DFT results

At the r2SCAN level, Hf₂TlC MAX phase shows a bulk modulus of 138 GPa.
At the r2SCAN+rVV10 level, orthorhombic Rb₂Mg₃Te₄ (Ibam) shows a bulk modulus of 20 GPa.
According to r2SCAN+U, trigonal VBO₄ (P3₁21) has a bulk modulus of 37 GPa.
At the r2SCAN+rVV10 level, orthorhombic CuCdPtTiO₆ (P222₁) shows a bulk modulus of 187 GPa.
At the PBEsol level, FeBe4Al (F-43m) shows a bulk modulus of 157 GPa.
According to r2SCAN, tetragonal SrLaMn₂Sn₂ (P4mm) has a bulk modulus of 50 GPa.
According to r2SCAN, cubic La₃Co₈ (Im3̄m) has a bulk modulus of 87 GPa.
At the r2SCAN level, La2GeS (I41/amd) shows a bulk modulus of 66 GPa.
At the PBEsol level, tetragonal Cu₆BeSe₂ (P4̄m2) shows a bulk modulus of 109 GPa.
According to r2SCAN, rhombohedral K₃Ba₂P (R3̄m) has a bulk modulus of 6 GPa.
At the r2SCAN+rVV10 level, monoclinic ordered Sn₀.₅Ge₀.₅Te (Pm) shows a bulk modulus of 35 GPa.
According to r2SCAN, cubic MoRe (Pm3̄m) has a bulk modulus of 327 GPa.
According to r2SCAN, Pb3Sb4O9 (R3) has a bulk modulus of 16 GPa.
At the r2SCAN level, monoclinic Cr₄AlSiB₄ (P2/m) shows a bulk modulus of 244 GPa.
According to r2SCAN, triclinic Ta₁₀Ga₅GeC₂ (P1) has a bulk modulus of 185 GPa.
At the r2SCAN level, monoclinic ZrSn₃O₈ (P2/m) shows a bulk modulus of 208 GPa.
At the r2SCAN+rVV10 level, rhombohedral AgNO₃ (R3c) shows a bulk modulus of 41 GPa. In the lab, AgNO3 (Pbca) shows a bulk modulus of 28.8 GPa.
According to r2SCAN+rVV10, trigonal CaMgTe₂ (P3̄m1) has a bulk modulus of 46 GPa.
At the r2SCAN level, hexagonal Sc₂Mo₇C₉ (P6̄m2) shows a bulk modulus of 310 GPa.
According to r2SCAN+rVV10, Ga5P3Se3 (Pmc21) has a bulk modulus of 60 GPa.
According to r2SCAN+rVV10, orthorhombic TlAgAlOF₅ (Imma) has a bulk modulus of 40 GPa.
At the r2SCAN level, hexagonal ScZr₃Be₂B₆ (P6/mmm) shows a bulk modulus of 193 GPa.
According to r2SCAN, cubic Dy₈CP₆ (Fm3̄m) has a bulk modulus of 87 GPa.
At the r2SCAN level, rhombohedral Sr₂Mg₂Cu₃Zn₁₂ (R3̄m) shows a bulk modulus of 74 GPa.
According to r2SCAN, cubic LiFe₃Te₄ (P4̄3m) has a bulk modulus of 39 GPa.
According to r2SCAN+U, NiPd3O4 (Pnnm) has a bulk modulus of 173 GPa.
According to r2SCAN, orthorhombic VO (Cmcm) has a bulk modulus of 192 GPa.
According to r2SCAN, triclinic Rb₃K₃BaHfNb₆O₂₁ (P1) has a bulk modulus of 120 GPa.
At the r2SCAN level, Nb6IrSi (P-4m2) shows a bulk modulus of 210 GPa.
At the r2SCAN level, Cs2FeO4 (Pnma) shows a bulk modulus of 26 GPa.
According to r2SCAN, AgInGeTe4 (I-4) has a bulk modulus of 25 GPa.
According to PBEsol, Th5As4Se (I4/m) has a bulk modulus of 110 GPa.